Calculated properties

Calculations on Ba3 Bi4 Sc2 (C2/m) with DFT (r2SCAN) yield a lowest optical phonon frequency at Γ (imaginary shown as negative) of 38.98 cm⁻¹. With PET-OMAD-S (machine-learned potential), we obtain for Al5As2Sb3 (R3m) a lowest optical phonon frequency at Γ (imaginary shown as negative) of 37.71 cm⁻¹. With SevenNet-l3i5 (machine-learned potential), we obtain for Al4 Co3 (R3m) a lowest optical phonon frequency at Γ (imaginary shown as negative) of 58.63 cm⁻¹. With SevenNet-0 (machine-learned potential), we obtain for B1 Cr1 Zr1 (P4/nmm) a lowest optical phonon frequency at Γ (imaginary shown as negative) of 130.9 cm⁻¹. Calculations on F6 Fe1 Y1 (Fm-3m) with PET-OMat-S (machine-learned potential) yield a lowest optical phonon frequency at Γ (imaginary shown as negative) of 37.72 cm⁻¹. With DFT (r2SCAN), we obtain for Ag1 Fe2 Pd8 (C2/m) a lowest optical phonon frequency at Γ (imaginary shown as negative) of 90.54 cm⁻¹. Calculations on Mn3Ge2 (R-3m) with DFT (PBEsol) yield a lowest optical phonon frequency at Γ (imaginary shown as negative) of 124.9 cm⁻¹. Calculations on Co5 Cu2 (R-3m) with SevenNet-l3i5 (machine-learned potential) yield a lowest optical phonon frequency at Γ (imaginary shown as negative) of 53.43 cm⁻¹. With DFT (PBEsol), we obtain for Ag1 Pt2 Sc4 Zn1 (R-3m) a lowest optical phonon frequency at Γ (imaginary shown as negative) of 56.24 cm⁻¹. Calculations on Ni1 Ti1 Zr2 (P4mm) with MACE-MPA-0 (machine-learned potential) yield a lowest optical phonon frequency at Γ (imaginary shown as negative) of 92.73 cm⁻¹. Calculations on Ag2 Ge1 Hg1 S3 Se1 (Cm) with PET-OMat-S (machine-learned potential) yield a lowest optical phonon frequency at Γ (imaginary shown as negative) of 25.96 cm⁻¹. With PET-OMAD-S (machine-learned potential), we obtain for B1 Ba2 Ge2 Ir2 (C2/m) a lowest optical phonon frequency at Γ (imaginary shown as negative) of 66.74 cm⁻¹. With PET-MAD-S 1.6 (machine-learned potential), we obtain for Al3 Ir1 Rh2 (P4/mmm) a lowest optical phonon frequency at Γ (imaginary shown as negative) of 97.65 cm⁻¹. Calculations on Al1 N7 Sc6 (C2/m) with DFT (PBEsol) yield a lowest optical phonon frequency at Γ (imaginary shown as negative) of 96.90 cm⁻¹. With SevenNet-l3i5 (machine-learned potential), we obtain for Au1 Pt4 Sn1 (P2₁/m) a lowest optical phonon frequency at Γ (imaginary shown as negative) of 42.98 cm⁻¹. With SevenNet-0 (machine-learned potential), we obtain for Au3 Cu2 (Immm) (remark: doubtful: it relaxed to a cell whose proportions differ from the given one's by over 8%) a lowest optical phonon frequency at Γ (imaginary shown as negative) of 46.34 cm⁻¹.